Simulation summary

Calculations on the CdAg2SiS3Te (010) surface (Cm) (15.7 Å film) with TM yield an E_vac − E_CBM of 4.31 eV.
With HSE06, we obtain for a nickel-for-aluminum substitution (4-fold site) in Al2PdLa2 (C2/m) (1 in 12) a substitution energy of 0.74 eV.
With LDA, we obtain for Sn2Au2Ag2SrBaSe8 (P2) (remark: doubtful: it includes the strain energy of another functional's geometry) a mixing energy relative to BaAgAuSnSe4 and SrAgAuSnSe4 in the C2 structure of -2.290 meV atom⁻¹.
Calculations on the (110) surface of Co2PtNi2Al5 (P4/mmm) (6.0 Å film) with r2SCAN yield a workfunction of 4.92 eV.
With r2SCAN, we obtain for the (10-10) surface of Y2SnC (P63/mmc) (15.5 Å film) a workfunction of 3.14 eV.
Calculations on CuGePS (R3m) with HISS yield a calculated bandgap of 0.95 eV.
Calculations on BaSrSnTiO6 (F-43m) with rigid-ion Morse (force field) yield a G_VRH of 90.58 GPa, a Hill Young's modulus EH of 228.6 GPa, a maximum zone-centre vibrational frequency of the computational cell of 832.7 cm-1, a Voigt-Reuss-Hill Poisson ratio ν_VRH of 0.262, a longitudinal wave velocity of the polycrystalline aggregate of 6.734 km s⁻¹ and a polycrystalline shear wave velocity of 3.825 km s⁻¹.
With rev-vdW-DF2, we obtain for a lead-for-molybdenum substitution in ordered W0.8Mo0.2 (I4/m) (1 in 5) a DOS within ~0.4 eV of EF of 0.490 states/eV per atom.
With LDA, we obtain for CdZn3Pt2Pd6 (I4mm) (remark: doubtful: it includes the strain energy of another functional's geometry) a formation energy of -0.35 eV atom⁻¹.
With HSE06, we obtain for Pd3Cu2In (C2/m) a DOS within ~0.4 eV of EF of 0.225 states/eV per atom.
Calculations on Mo2Ta (Fd-3m) with PBEsol yield a maximum zone-centre vibrational frequency of the computational cell of 370.5 cm-1, a Voigt-Reuss-Hill Poisson ratio ν_VRH of 0.395, a longitudinal wave velocity of the polycrystalline aggregate of 5.124 km s⁻¹, a polycrystalline shear wave velocity of 2.139 km s⁻¹ and a θD from elastic constants of 282.2 K.
With r2SCAN+D3(BJ), we obtain for a sheet of ReWS3Se (Cm) (1 layer) (remark: doubtful) a workfunction of 4.10 eV.